| Formula | System | Method | Remark | Result |
|---|---|---|---|---|
| ZrO2:Ge in the polar orthorhombic phase at 6.25% cation substitution, the dopants filling adjacent (010) cation planes in turn | stress-free, Zr30Ge2O64 cell, uniform polarization reversal with oxygen crossing the cation planes, through Pbcm | r2SCAN | not checked against measurements | polarization switching barrier 197.1 meV per formula unit; ΔE(reversed − initial), same dopant site occupancy 18.7 meV per formula unit; ferroelectric polarization P_s along c, half of the total reversal 2P_s 77.5 μC/cm2 |
| wurtzite GaN containing 8.33 at.% lanthanum relative to total cations | (0001) film at +2% biaxial strain, one quasi-random Ga44La4N48 cell, lowest unconstrained path found for polarization reversal in 48 formula units | r2SCAN+rVV10 | not checked against measurements | polarization switching barrier 81.8 meV per formula unit |
| HfO2 (polar orthorhombic, No. 29) doped with Y and Ta on 12.5% and 12.5% of the cation sites respectively | stress-free, one quasi-random Hf24Y4Ta4O64 cell, uniform polarization reversal with oxygen crossing the cation planes, through Pbcm | r2SCAN+rVV10 | not checked against measurements | polarization switching barrier 150.1 meV per formula unit; ΔE(reversed − initial), same dopant site occupancy 0.3 meV per formula unit; ferroelectric polarization P_s along c, half of the total reversal 2P_s 67.9 μC/cm2 |
| Pca2₁ HfO2 with 9.38% Ba on cation sites, compensated by vacancies on 4.69% of O sites | stress-free, one quasi-random Hf29Ba3O61 cell, uniform polarization reversal through the tetragonal structure | PBEsol | not checked against measurements; a more distorted form of the stress-free polar phase is lower; the tetragonal structure is no minimum here, so the path may pass by others | polarization switching barrier 55.3 meV per formula unit; ΔE(reversed − initial), same dopant site occupancy 47.2 meV per formula unit; ferroelectric polarization P_s along c, half of the total reversal 2P_s 39.5 μC/cm2 |
| wurtzite Al0.75Sc0.25N with Mg on 12.5% of the cation sites and compensating vacancies on 4.17% of the N sites | stress-free, one quasi-random Al30Sc12Mg6N46 cell, lowest unconstrained path found for polarization reversal in 48 formula units | r2SCAN | not checked against measurements | polarization switching barrier 43.1 meV per formula unit |
| Pca2₁ HfO2 with 3.12% Mg on cation sites, compensated by vacancies on 1.56% of O sites | (001) film at +3% biaxial strain, one quasi-random Hf31MgO63 cell, uniform polarization reversal with oxygen crossing the cation planes, through Pbcm | PBEsol | not checked against measurements | polarization switching barrier 168.6 meV per formula unit; ΔE(reversed − initial), same dopant site occupancy 0.0 meV per formula unit; ferroelectric polarization P_s along c, half of the total reversal 2P_s 72.2 μC/cm2 |
| O-substituted wurtzite AlN (anion-site fraction 12.5%) with compensating cation vacancies (cation-site fraction 4.17%) | stress-free, Al46N42O6 cell, lowest unconstrained path found for polarization reversal in 48 formula units | r2SCAN+rVV10 | not checked against measurements | polarization switching barrier 79.7 meV per formula unit |
| orthorhombic Pca2_1 HfO2 doped with Si on 6.25% of the cation sites, with uncompensated vacancies on 3.12% of the O sites | stress-free, one quasi-random Hf30Si2O62 cell, uniform polarization reversal with oxygen crossing the cation planes, through Pbcm | HSE06 on r2SCAN+rVV10 geometries | not checked against measurements | polarization switching barrier 216.8 meV per formula unit |